According to rev-vdW-DF2, the elementary step CHCC* → CH* + C2* on CoSi(100) with mixed Co/Si termination (remark: this method missed its lab check) has an activation barrier from the adsorbed reactant of 1.62 eV.